Computed values

| compound | space group | system | functional | result |
|---|---|---|---|---|
| tetragonal MgLa₄HgSe₈ | I-4 | - | PET-MAD-S 1.6 (machine-learned potential) | ΔHf -1.84 eV/atom |
| tetragonal PbSn₄Se₅ | I4/mmm | +0.8% biaxial strain in the (001) plane | LAK | atomic volume 30.9 Å³ per atom |